{"formula": "free-standing HfO₂ slab (parent phase: polar orthorhombic Pca21, orientation: (001), cation layers: 6)", "case": "polar c axis, 1×2 supercell, 1 F⁻ adsorbed on the positive surface and as many O replaced by F on the negative surface per 52 Å² cell", "xc": "r2SCAN on r2SCAN+rVV10 geometries", "remark": "not checked against measurements; includes the effect of the field from its faces' net charge; rough, as the bare film leaves this phase", "energy change relative to the clean slab per surface charge pair added, with HF uptake and H₂O release (negative if favourable) [eV]": 0.041}
{"formula": "free-standing ZrO₂ slab (parent phase: polar orthorhombic Pca21, orientation: (001), cation layers: 6)", "case": "polar axis: c, cell area: 27 Å², H₂O uptake: 3 per face per cell, face labels: as-cut polarization", "xc": "r2SCAN on r2SCAN+rVV10 geometries", "remark": "the same calculation in r2SCAN+rVV10 missed its lab check; the film left that phase as it relaxed, and what it became depends on the search; rough, as the bare film leaves this phase", "binding energy per adsorbed H₂O relative to the pristine film (negative for favorable binding) [eV]": -1.178}
{"formula": "free-standing Hf₀.₅Zr₀.₅O₂ slab (parent phase: polar orthorhombic Pca21, orientation: (010), cation layers: 2)", "case": "c as the polar axis, Hf layers alternating with Zr layers, each surface carrying 2 adsorbed H₂O per 27 Å²", "xc": "PBEsol on r2SCAN+rVV10 geometries", "remark": "the same calculation in r2SCAN+rVV10 missed its lab check; rough, as the bare film leaves this phase", "binding energy per adsorbed H₂O relative to the pristine film (negative for favorable binding) [eV]": -1.434}